Calculated properties

[ωB97M-V//r2SCAN+rVV10] otherwise H-covered 4H-SiC(0001) with bilayer steps, reaction CH3* + H* → CH2* + H2(g) (elimination from an adsorbed fragment; the group's H leaves with the other site's H) at an atom of a step's edge and the lower terrace's nearest (C-CH3 and Si-H), 2.62 nm² cell (remark: not checked against measurements): activation barrier = 3.72 eV, reverse barrier (from the adsorbed products) = 1.66 eV
[r2SCAN+rVV10] CH₂F₂ adsorbate on the clean (111) surface of iridium, molecularly adsorbed at 0.98 per nm²: deformation energy of the surface = 0.00 eV, deformation energy of the adsorbate = 0.00 eV, interaction energy of the deformed adsorbate and surface = -0.33 eV, nonlocal dispersion term of the adsorption energy = -0.21 eV, zero-point energy change on adsorption = 0.01 eV, highest harmonic wavenumber of the adsorbate = 3096 cm-1
[GGA-PBEsol] planar-constrained hexagonal h-AlN with 8.33% of the cations replaced by In, in-plane lattice fixed to that of wurtzite (0001) at -3% biaxial strain, one Al₄₄In₄N₄₈ special quasirandom structure (remark: not checked against measurements): lattice constant a = 3.052 Å, lattice constant c = 4.807 Å
[harmonic transition-state theory on rev-vdW-DF2] dissociation of BH₂N(C(CH₃)(NCH₃))(CH₃)* into BHN(C(CH₃)(NCH₃))(CH₃)* and H* on Rh(111) (remark: this method missed its lab check on barriers): log10 of the forward rate constant in s⁻¹ (200 °C) = 13.0, log10 of the forward rate constant in s⁻¹ (300 °C) = 13.1, log10 of the forward rate constant in s⁻¹ (400 °C) = 13.1, log10 of the backward rate constant in s⁻¹ (300 °C, per site at unit coverages) = 11.3, log10 of the reaction probability per collision from the gas (300 °C) = 0.0
[transition-state theory on r2SCAN+rVV10] borophosphosilicate glass (Si₂₈B₆P₄O₇₅, B:P:Si = 3:2:14), one Ne atom, at one cell's bottleneck, in a ring of 5 Si, 3 B, 1 P and 9 O atoms, centred 1.92 Å from the nearest atom of the undisturbed glass, closest contact Ne to B 2.30 Å (remark: not checked against measurements; the glass is a bond-switching model; the top is approximate, as no saddle converged; uncertain by an order of magnitude or more; a real film may be far more permeable): log10 of the permeability in mol/(m s Pa) (that cell's, dilute gas, 25 °C) = -23.0, log10 of the permeability in mol/(m s Pa) (that cell's, dilute gas, 200 °C) = -19.6, log10 of the permeability in mol/(m s Pa) (that cell's, dilute gas, 400 °C) = -17.9, log10 of the permeability in mol/(m s Pa) (that cell's, dilute gas, 900 °C) = -16.1
[r2SCAN meta-GGA] amorphous mixed oxide of indium, gallium and zinc in the atomic proportions 3:1:1, O atom (bonded to 2 In and 1 Zn; 3.55 Å from the defect) at an O vacancy (charge +2; the missing O was bonded to 2 In and 1 Zn; nearest metals In at 2.6 Å, In at 2.6 Å, Zn at 2.9 Å, Ga at 3.1 Å and In at 3.5 Å) (remark: such values missed their lab check; a learned potential made the glass; includes a lasting rearrangement of the glass): quadrupole coupling C_Q of ¹⁷O = 5.07 MHz, field-gradient asymmetry η = 0.66
[a collision-limit estimate on ωB97M-V//PBE0-D3(BJ) with Lindemann falloff] gas-phase reaction Al(hfac)Cl2 → Al(hfac)Cl + Cl, hfac: hexafluoroacetylacetonate (remark: not checked against measurements): log10 of an upper bound on the rate constant in s⁻¹ (300 °C, in 100 Pa of N2) = -23.1
[CCSD(T)//PBE0-D3(BJ)] gas-phase reaction Al(CH3)F2 → AlF + CH3F (remark: the same calculation in ωB97M-V missed its lab check on main-group barriers): activation enthalpy at 298 K (one step) = 439.7 kJ/mol
[transition-state theory on r2SCAN+rVV10] Ru(0001) (clean surface), reaction [C2H5O]* + HfI4 → I* + [C2H5O]HfI3 at a full inhibitor layer of ethanol (bound by EtOH → C2H5O* + ½ H2; 5.7 per nm²), less one molecule per cell,, cell footprint 1.57 nm², gas pressure set to 10 Pa (remark: not checked against measurements; a lower path may exist; from a constrained structure, not a true saddle; the separated products may be too high; the top may be a constrained point on the way into the layer; with estimated vibrations): log10 of the net rate per site in s⁻¹, ignoring competing reactions (150 °C) = -1.5, log10 of the net rate per site in s⁻¹, ignoring competing reactions (250 °C) = -1.7, log10 of the net rate per site in s⁻¹, ignoring competing reactions (350 °C) = -1.7
[HSE06 hybrid DFT] hexagonal lanthanum(III) oxide, nickel incorporated on the lanthanum sublattice (Ni(La)), lowest formation energy configuration for each q (remark: the supercell may bias an open shell's anisotropy; not checked against measurements): slope of the formation energy with tensile biaxial strain in the (001) plane (charge -2, Fermi level at the valence band top) = -127 meV/%, slope of the formation energy with tensile strain under uniaxial stress along [100] (charge -2, Fermi level at the valence band top, minimum over orientations) = -38 meV/%, slope of the formation energy with tensile strain under uniaxial stress along [100] (charge -2, Fermi level at the valence band top, maximum over orientations) = -9 meV/%
[PBE0-D3(BJ)//ωB97X-D3(BJ)] gas-phase dissociative electron attachment e⁻ + SiH2Me2 → SiHMe2 + H⁻ (remark: not checked against measurements): thermochemical threshold energy at 0 K = 3.18 eV
[r2SCAN-D4//ωB97X-D3(BJ)] loss of H⁻ from GaH(NH₃) on gas-phase electron attachment to leave neutral Ga(NH₃) (remark: not checked against measurements): thermochemical threshold energy at 0 K = 2.10 eV
[ωB97M-V//ωB97X-D3(BJ)] gaseous Ta(OH)4⁻, anion of: tetrahydroxotantalum: ground-state spin multiplicity = 1
[CCSD(T)//ωB97X-D3(BJ)] the gas-phase dissociative electron attachment e⁻ + VMe4 → VMe3⁻ + CH3 (remark: not checked against measurements; some of this molecule's thresholds have a large triples correction): thermochemical threshold energy at 0 K = 1.29 eV
[GGA-PBEsol] CoSi₂ (cobalt disilicide) (Fm3̄m, cubic), random distribution of Ge on the Si sublattice, 9% of Si sites, equivalent to 5.8 per 100 total lattice sites: density of states at the Fermi level = 0.33 states/(eV atom)
[r2SCAN+rVV10] amorphous Si3N4, reaction Si-N + H2 → Si-H + H-N of one molecule with one Si-N bond, at one 1.74 Å bond picked as typical, with the attacked Si bonded to 4 N, and the leaving N to 3 Si at angles of 93° and 145° to the bond, with the molecule beside it, before it reacts (remark: a learned potential made the glass): Bader charge of the attacked Si = 3.04 e, Bader charge of the leaving N = -2.30 e, Bader charge of the molecule's attacking H = -0.09 e, Bader charge of the transferred H = 0.04 e
[PBE0-D3(BJ)] gaseous Hf(MeCp)Br3: shortest Hf-C distance (centre to ligand) = 2.458 Å, longest Hf-C distance (centre to ligand) = 2.480 Å, Hf-Br distance (centre to ligand) = 2.493 Å, intrinsic atomic orbital charge on the central Hf = 1.10 e, Bader charge on the central Hf = 2.24 e
[r2SCAN+rVV10] lone W atom on a substrate-free pristine 1H-WSe₂ single layer (remark: this method missed its lab check; a lower state that displaces an atom of the sheet isn't counted): binding energy (at its deepest site, against the free atom, positive if bound) = 2.71 eV, energy relative to bulk W (at its deepest site) = 5.64 eV
[scalar-relativistic CCSD(T)] isolated neutral Ga–Ba atom pair, head-on impact, CM-frame energies, lowest electronic state obtained (remark: not checked against measurements): distance of closest approach (at 1000 eV) = 0.660 Å, distance of closest approach (at 3000 eV) = 0.4677 Å
[GGA-PBEsol] SrNi5P3 (Cmcm), r2SCAN structure, axes a < c < b: ballistic conductance per area (across the (111) plane) = 0.417 ×10¹⁵ S/m²
[PBEsol + transition-state theory with r2SCAN vibrations] intermetallic ZrAl (Cmcm, orthorhombic), stoichiometric compound (remark: the same calculation in r2SCAN missed its lab check on diffusion in compounds; a lower path may exist): Arrhenius activation energy at 300 °C of the net-transport (not tracer) diffusivity of whole formula units (along c) = 3.81 eV, log10 of the net-transport (not tracer) diffusivity of whole formula units in cm²/s at 100 °C (along c) = -52.5, log10 of the net-transport (not tracer) diffusivity of whole formula units in cm²/s at 300 °C (along c) = -34.5, log10 of the net-transport (not tracer) diffusivity of whole formula units in cm²/s at 400 °C (along c) = -29.6
[r2SCAN ΔSCF on r2SCAN+rVV10 geometries] pristine surface of amorphous InGaZnO₄, Ti atom (bonded to 4 N, and to O of the surface) of intact adsorbed Ti(NMe2)4, 0.86 nm⁻² coverage (remark: its lab check passed, but had no case like this; one small patch, and a learned potential made the glass; its calibration, in a metal, may not carry over; at best metastable, as a reacted form is lower; less sure for a transition metal in a compound): core-level Ti 2p3/2 binding energy (from the vacuum level of the adsorbate-free surface, calibrated to one measured line) = 462.10 eV
[r2SCAN + Kubo-Greenwood on PBEsol geometries] CuAl2 (I4/mcm), randomly placed Al atoms on Cu sites, 11.9 per 100 lattice sites, or 36% of the Cu sites, atoms at rest, averaged over directions (remark: not checked against measurements; the extrapolation to zero broadening is over 20% unsure): residual resistivity = 10.8 μΩ cm, residual resistivity per defect concentration = 0.91 μΩ cm per % of sites
[HSE06 on r2SCAN+rVV10 geometries] m-HfO₂ (010) slab in vacuum (P21/c, 6 cation layers), with 2 NH in place of 2 O per face in a 26 Å² surface unit cell (remark: not checked against measurements; sensitive to the arrangement of H; the k-mesh can miss a band edge): electron affinity (from the bulk band edge, mean of both faces) = 0.78 eV